Calculated properties

gaseous CrCpF, name: (cyclopentadienyl)fluorochromium / G0W0@ωB97X-D3(BJ)//ωB97X-D3(BJ) (remark: not checked against measurements) / binding energy of occupied level 1 counted down from the HOMO, degenerate levels counted once: 7.4 eV / binding energy of occupied level 2 counted down from the HOMO, degenerate levels counted once: 8.8 eV / binding energy of occupied level 3 counted down from the HOMO, degenerate levels counted once: 9.4 eV / binding energy of occupied level 4 counted down from the HOMO, degenerate levels counted once: 9.7 eV / binding energy of occupied level 5 counted down from the HOMO, degenerate levels counted once: 9.7 eV / binding energy of occupied level 6 counted down from the HOMO, degenerate levels counted once: 10.5 eV
gaseous LaBr2, name: lanthanum dibromide / G0W0@ωB97X-D3(BJ)//ωB97X-D3(BJ) (remark: not checked against measurements) / binding energy of occupied level 1 counted down from the HOMO, degenerate levels counted once: 6.1 eV / binding energy of occupied level 2 counted down from the HOMO, degenerate levels counted once: 10.3 eV / binding energy of occupied level 3 counted down from the HOMO, degenerate levels counted once: 10.5 eV / binding energy of occupied level 4 counted down from the HOMO, degenerate levels counted once: 10.8 eV / binding energy of occupied level 5 counted down from the HOMO, degenerate levels counted once: 11.2 eV / binding energy of occupied level 6 counted down from the HOMO, degenerate levels counted once: 22.5 eV
gaseous Mg(iPr)2, name: diisopropylmagnesium / G0W0@ωB97X-D3(BJ)//ωB97X-D3(BJ) / binding energy of occupied level 1 counted down from the HOMO, degenerate levels counted once: 7.8 eV
gaseous MoI4, name: molybdenum tetraiodide / G0W0@ωB97X-D3(BJ)//ωB97X-D3(BJ) (remark: not checked against measurements) / binding energy of occupied level 1 counted down from the HOMO, degenerate levels counted once: 8.2 eV / binding energy of occupied level 2 counted down from the HOMO, degenerate levels counted once: 9.5 eV / binding energy of occupied level 3 counted down from the HOMO, degenerate levels counted once: 9.7 eV / binding energy of occupied level 4 counted down from the HOMO, degenerate levels counted once: 10.7 eV / binding energy of occupied level 5 counted down from the HOMO, degenerate levels counted once: 11.0 eV / binding energy of occupied level 6 counted down from the HOMO, degenerate levels counted once: 11.4 eV
gaseous TaF5(NHMe2), name: (dimethylamine)pentafluorotantalum / G0W0@ωB97X-D3(BJ)//ωB97X-D3(BJ) (remark: not checked against measurements) / binding energy of occupied level 1 counted down from the HOMO, degenerate levels counted once: 12.3 eV / binding energy of occupied level 2 counted down from the HOMO, degenerate levels counted once: 14.0 eV / binding energy of occupied level 3 counted down from the HOMO, degenerate levels counted once: 14.4 eV / binding energy of occupied level 4 counted down from the HOMO, degenerate levels counted once: 14.5 eV / binding energy of occupied level 5 counted down from the HOMO, degenerate levels counted once: 14.6 eV / binding energy of occupied level 6 counted down from the HOMO, degenerate levels counted once: 14.9 eV
gaseous AlMe(NMe2), name: (dimethylamido)(methyl)aluminium / G0W0@ωB97X-D3(BJ)//ωB97X-D3(BJ) (remark: not checked against measurements) / binding energy of occupied level 1 counted down from the HOMO, degenerate levels counted once: 7.5 eV / binding energy of occupied level 2 counted down from the HOMO, degenerate levels counted once: 8.6 eV / binding energy of occupied level 3 counted down from the HOMO, degenerate levels counted once: 10.6 eV / binding energy of occupied level 4 counted down from the HOMO, degenerate levels counted once: 11.1 eV / binding energy of occupied level 5 counted down from the HOMO, degenerate levels counted once: 12.5 eV / binding energy of occupied level 6 counted down from the HOMO, degenerate levels counted once: 12.9 eV
gaseous GeH2(GeH3), name: (germyl)dihydridogermanium / G0W0@ωB97X-D3(BJ)//ωB97X-D3(BJ) (remark: not checked against measurements) / binding energy of occupied level 1 counted down from the HOMO, degenerate levels counted once: 8.3 eV / binding energy of occupied level 2 counted down from the HOMO, degenerate levels counted once: 10.6 eV / binding energy of occupied level 3 counted down from the HOMO, degenerate levels counted once: 10.9 eV / binding energy of occupied level 4 counted down from the HOMO, degenerate levels counted once: 12.0 eV / binding energy of occupied level 5 counted down from the HOMO, degenerate levels counted once: 12.4 eV / binding energy of occupied level 6 counted down from the HOMO, degenerate levels counted once: 12.8 eV
gaseous Si(OMe)2(OEt), name: ethoxodimethoxosilicon / G0W0@ωB97X-D3(BJ)//ωB97X-D3(BJ) (remark: not checked against measurements) / binding energy of occupied level 1 counted down from the HOMO, degenerate levels counted once: 7.9 eV / binding energy of occupied level 2 counted down from the HOMO, degenerate levels counted once: 10.9 eV / binding energy of occupied level 3 counted down from the HOMO, degenerate levels counted once: 11.1 eV / binding energy of occupied level 4 counted down from the HOMO, degenerate levels counted once: 11.6 eV / binding energy of occupied level 5 counted down from the HOMO, degenerate levels counted once: 11.9 eV / binding energy of occupied level 6 counted down from the HOMO, degenerate levels counted once: 12.1 eV